Compound	Space group	Theory	Result
tetragonal Sn2IrRhBa	P4/nmm	DFT (r2SCAN)	volume per atom 23.3 Å³ per atom
KBrO4	Pnma	DFT (r2SCAN)	Br quadrupolar coupling constant C_Q (absolute value) 7.05 MHz; highest-frequency Br NQR line 3.59 MHz
C12H12GdNaO12	C2221	r2SCAN+rVV10	in-plane effective electron mass m*_e,∥ 2.3 m0; electron DOS effective mass 3.0 m0; effective density of states in the conduction band at room temperature 1.3e+20 cm⁻³; separation between the lowest conduction band and the next one of the same spin 0.52 eV; energy separation to the opposite-spin conduction band minimum 0.00 eV; hole eff. mass 3.1 m0
orthorhombic Zn2Ag3Ba2	Cmcm	DFT (r2SCAN)	lightness (L*) 85; CIELAB red-green coordinate a* -3; colour coordinate b* 8; CIE 1976 a,b chroma 8
monoclinic Ru2Mg3La3	C2/m	DFT (r2SCAN)	average partial charge on lanthanum by Bader partitioning 0.94 e; average partial charge on magnesium by Bader partitioning 0.45 e; average partial charge on ruthenium by Bader partitioning -2.08 e
cubic VNbTi2	F-43m	DFT (r2SCAN)	average partial charge on titanium by Bader partitioning 0.65 e; average partial charge on niobium by Bader partitioning -0.89 e; average partial charge on vanadium by Bader partitioning -0.42 e
tetragonal Pd5NiAs	P4/mmm	DFT (r2SCAN)	Ni 3d partial density of states at the Fermi level per eV per Ni atom 0.82; Pd 4d partial density of states at the Fermi level per eV per Pd atom 0.20; As 4s partial density of states at the Fermi level per eV per As atom 0.051; As 4p partial density of states at the Fermi level per eV per As atom 0.29
orthorhombic Ni3La2Si6	Cmmm	DFT (r2SCAN)	density of states at the Fermi level 0.27 per eV per atom
cubic TaPaTl2O6	Fm-3m	DFT (r2SCAN)	highest-frequency O NQR line 0.161 MHz
tetragonal Pd12TaZr3	P4/mmm	DFT (r2SCAN)	theoretical electronic band gap 0.00 eV
monoclinic AcNO5H2	P2_1	r2SCAN + SOC	spin splitting of the valence band 61 meV; valence-band spin-splitting strength α_v 0.24 eV Å; spin-orbit-induced spin splitting in the conduction band 6 meV; SOC-induced spin-splitting parameter α (conduction band) 0.09 eV Å
orthorhombic PtPdCo2	Cmmm	DFT (r2SCAN)	total magnetic moment per atom 1.21 Bohr magnetons per atom
monoclinic AlAuPd4	C2/m	DFT (r2SCAN)	Drude plasma frequency 5.16 eV; RMS Fermi velocity 6.41 ×10⁵ m/s; interconnect figure of merit ρλ 12.4 ×10⁻¹⁶ Ω m²; smallest intraband plasma frequency 4.78 eV; largest principal plasma frequency 5.35 eV; product of bulk resistivity and mean free path (ρ_0λ) along the optimal axis 11.5 ×10⁻¹⁶ Ω m²
Ni7GaP2	I4/mmm	DFT (r2SCAN)	interband part of Im ε(ω) at a photon energy of 3 eV 9.2; interband part of Im ε(ω) at a photon energy of 5 eV 6.2
monoclinic Au2Fr2P2Se6	C2/m	r2SCAN+rVV10	Au 5d electron count per atom (filled states) 9.6; band center ε_5d − E_VBM of occupied Au states -3.07 eV; P 3p electron count per atom (filled states) 3.0; Se 4p electron count per atom (filled states) 4.5; band center ε_4p − E_VBM of occupied Se states -2.35 eV
L12 ZrIr3	Pm-3m	DFT (r2SCAN)	nearest-neighbour bond length d(Zr–Ir) 2.80 Å
trigonal Al2NbTi3N2	P3m1	DFT (r2SCAN)	C11 324 GPa; C12 101 GPa; C13 101 GPa; C33 325 GPa; C44 139 GPa; C14 -4.7 GPa
AuInF6	P41212	DFT (r2SCAN)	average partial charge on gold by Bader partitioning 1.56 e; average partial charge on indium by Bader partitioning 2.27 e; average partial charge on fluorine by Bader partitioning -0.64 e
monoclinic AsP3	Cm	hybrid DFT (HSE06)	theoretical direct gap E_g^dir 0.44 eV; theoretical band gap including spin-orbit coupling 0.44 eV; theoretical spin-orbit-corrected direct band-gap energy 0.44 eV
orthorhombic NiCeC2	Amm2	DFT (r2SCAN)	Drude plasma frequency 1.80 eV; RMS Fermi velocity 1.92 ×10⁵ m/s; interconnect figure of merit ρλ 31.6 ×10⁻¹⁶ Ω m²; smallest intraband plasma frequency 1.62 eV; largest principal plasma frequency 2.00 eV; product of bulk resistivity and mean free path (ρ_0λ) along the optimal axis 26.9 ×10⁻¹⁶ Ω m²
trigonal PuSrNaCl6	P-31c	r2SCAN+U	magnetisation μ_0M 0.22 T
monoclinic Ti3Ba2S8	C2/m	r2SCAN+rVV10	Ba 5p electron count per atom (filled states) 6.0; band center ε_5p − E_VBM of occupied Ba states -12.25 eV; Ti 3d electron count per atom (filled states) 2.5; S 3p electron count per atom (filled states) 4.8; band center ε_3p − E_VBM of occupied S states -2.25 eV
monoclinic VTeI	P2_1/m	r2SCAN+rVV10	total magnetic moment per atom 0.67 Bohr magnetons per atom
orthorhombic MnLi2P4O12	Pnma	r2SCAN+U	electric field gradient V_zz at Li -0.122 ×10²¹ V/m²; quadrupole asymmetry parameter for lithium 0.93; Li quadrupolar coupling constant C_Q (absolute value) 0.118 MHz; highest-frequency Li NQR line 0.067 MHz; electric field gradient V_zz at Mn -3.70 ×10²¹ V/m²; quadrupole asymmetry parameter for manganese 0.89